Crystal, Case, Theory, Remark, Result
SiO2 on Si(001) under 1.5% biaxial compression, "interstitial O (charge -1; spin moment 1 μB; 4.1 Å into the amorphous SiO2 from the interface; nearest its centre are O at 0.0 Å, Si at 1.6 Å and Si at 1.6 Å) in a stack", PBEsol on HSE06 geometries, atoms' shifts narrowly missed their lab check; one small model of the interface; includes a wider rearrangement of the stack; atoms move off their sites; a lower structure may be missing, "defect-induced initial-state O 1s binding-energy shift for one atom 2.7 Å from the defect center (higher-valued of 2 site types at that distance) -0.26 eV; O 1s ΔBE due to the defect (initial state, single atom, r = 2.8 Å from the defect centre) -0.01 eV; O 1s ΔBE due to the defect (initial state, single atom, r = 3.0 Å from the defect centre) -0.80 eV; Si 2p ΔBE due to the defect (initial state, single atom, r = 3.2 Å from the defect centre) -0.47 eV; Si 2p ΔBE due to the defect (initial state, single atom, r = 3.3 Å from the defect centre) -0.06 eV; Si 2p ΔBE due to the defect (initial state, single atom, r = 3.6 Å from the defect centre) -0.04 eV"
amorphous Al2O3 on amorphous InGa3Zn2O8, "interstitial O (charge 0; 2.9 Å into the amorphous Al2O3 from the interface; nearest its centre are O at 0.0 Å, O at 1.5 Å and Al at 2.1 Å) in a stack", PBEsol on HSE06 geometries, atoms' shifts narrowly missed their lab check; one small model of the interface; includes a wider rearrangement of the stack, "O 1s ΔBE due to the defect (initial state, single atom, r = 3.4 Å from the defect centre) 0.03 eV; defect-induced O 1s XPS binding energy shift in the initial-state approximation for the one atom of the lower-valued of 2 types located 3.7 Å from the center of the defect -0.23 eV; defect-induced initial-state O 1s binding-energy shift for one atom 3.7 Å from the defect center (higher-valued of 2 site types at that distance) 0.03 eV"
HfO₂ on SiO₂/Si(001), "O vacancy (charge 0; 0.1 Å into the amorphous SiO2 from the SiO2/HfO2 interface nearest the channel's upper face; nearest its centre are Si at 1.2 Å, Hf at 1.9 Å and O at 2.3 Å) in a stack", PBEsol on HSE06 geometries, atoms' shifts narrowly missed their lab check; one small model of the interface, "defect-induced initial-state O 1s binding-energy shift for one atom 3.7 Å from the defect center (higher-valued of 2 site types at that distance) 0.18 eV; Si 2p ΔBE due to the defect (initial state, single atom, r = 3.8 Å from the defect centre) -0.08 eV; Si 2p ΔBE due to the defect (initial state, single atom, r = 3.9 Å from the defect centre) 0.00 eV; Hf 4f ΔBE due to the defect (initial state, single atom, r = 3.9 Å from the defect centre) 0.02 eV"
amorphous Al2O3 on amorphous InGaZn4O7, "Zn on Al's site (charge -1; 5.2 Å into the amorphous Al2O3 from the interface; nearest its centre are Zn at 0.0 Å, O at 1.9 Å and O at 1.9 Å) in a stack", PBEsol on HSE06 geometries, atoms' shifts narrowly missed their lab check; one small model of the interface, "defect-induced O 1s XPS binding energy shift in the initial-state approximation for the one atom of the lower-valued of 2 types located 1.9 Å from the center of the defect -0.93 eV; defect-induced initial-state O 1s binding-energy shift for one atom 1.9 Å from the defect center (higher-valued of 2 site types at that distance) -0.86 eV; defect-induced O 1s XPS binding energy shift in the initial-state approximation, averaged over 2 atoms located 2.0 Å from the center of the defect -0.61 eV; Al 2p ΔBE due to the defect (initial state, single atom, r = 2.7 Å from the defect centre) -0.75 eV; O 1s ΔBE due to the defect (initial state, single atom, r = 2.9 Å from the defect centre) -0.27 eV; defect-induced Al 2p XPS binding energy shift in the initial-state approximation, averaged over 2 atoms located 3.0 Å from the center of the defect -0.56 eV"
(010)-oriented monoclinic HfO₂ between two (001)-oriented TiN electrodes, "Al on Ti's site (0.4 Å outside the electrode's outer plane; nearest its centre are Al at 0.0 Å, O at 1.8 Å and N at 2.0 Å) in a stack", PBEsol on r²SCAN geometries, "atoms' shifts narrowly missed their lab check; one small model of the interface; the stack has a lower, rebuilt form", "O 1s ΔBE due to the defect (initial state, single atom, r = 1.8 Å from the defect centre) -0.05 eV; defect-induced N 1s XPS binding energy shift in the initial-state approximation, averaged over 2 atoms located 2.0 Å from the center of the defect -0.25 eV; defect-induced N 1s XPS binding energy shift in the initial-state approximation, averaged over 2 atoms located 2.1 Å from the center of the defect -0.20 eV; N 1s ΔBE due to the defect (initial state, single atom, r = 2.5 Å from the defect centre) -0.29 eV; defect-induced Ti 2p XPS binding energy shift in the initial-state approximation, averaged over 2 atoms located 2.9 Å from the center of the defect 0.09 eV; Ti 2p ΔBE due to the defect (initial state, single atom, r = 3.0 Å from the defect centre) 0.05 eV"